* Cs5AuI4 in I4/m: r2SCAN+rVV10 calculated band gap 3.8 eV
* Ca2FeSi2 in No. 12: r²SCAN formation energy -0.4 eV per atom
* AuPt5Zn6 in No. 65: r²SCAN states at the Fermi level per eV per atom of its element (Pt 5d) 0.13, states at the Fermi level per eV per atom of its element (Au 5d) 0.042, states at the Fermi level per eV per atom of its element (Zn 3d) 0.007
* CuP2Sr in No. 63: r²SCAN wavelength (dip in reflectance) 440 nm, reflectance (dip in reflectance) 32 %
* Ge3InLa9S21 in No. 146: r²SCAN mean Bader charge (La) 1.96 e, mean Bader charge (In) 1.37 e, mean Bader charge (Ge) 1.44 e, mean Bader charge (S) -1.11 e
* Co7Ga in No. 225: r²SCAN volume 11 Å³ per atom
* Au3In5Yb2 in No. 36: r²SCAN mean Bader charge (Yb) 1.42 e, mean Bader charge (Au) -1.32 e, mean Bader charge (In) 0.22 e
* Pt4VW in No. 123: r²SCAN mean Bader basin volume (V) 9.4 Å³, mean Bader basin volume (W) 12.8 Å³, mean Bader basin volume (Pt) 16.9 Å³
* MgO9Ru2Sr3 in No. 164: r²SCAN magnetic moment 0.0 μB per atom
* dilead oxycarbonate (Pb2O(CO3)) in No. 19: r²SCAN distance to the next valence band 0.00 eV
* Ga2In7Sn2 in No. 12: r²SCAN unscreened plasma energy of free electrons 7.54 eV, least unscreened plasma energy over polarisations 6.57 eV, lowest plasmon 11.78 eV, plasmonic quality −ε1/ε2 at 633 nm 2.1, sunlight absorbed by an opaque piece 12 %, daylight through a 10 nm film 13 %
* Er2K3SbTe6 in No. 12: r2SCAN+rVV10 nearest neighbours (Er–Te) 3.07 Å, nearest neighbours (Sb–Te) 3.08 Å, nearest neighbours (K–Te) 3.48 Å
* Nb2V3As2 in C2/m: r²SCAN mean Bader charge (Nb) 0.59 e, mean Bader charge (V) 0.59 e, mean Bader charge (As) -1.47 e
* BNi2Rh4Sn2 in No. 139: r²SCAN log moment slope with log volume 1.73, hydrostatic bulk modulus 208 GPa
* LaNiZn in No. 189: r²SCAN unscreened plasma energy of free electrons 3.60 eV, least unscreened plasma energy over polarisations 3.17 eV, lowest plasmon 12.26 eV, plasmonic quality −ε1/ε2 at 633 nm 0.22, sunlight absorbed by an opaque piece 36 %, daylight through a 10 nm film 24 %
* Ag2BaPd4 in No. 139: r²SCAN formation energy -0.2 eV per atom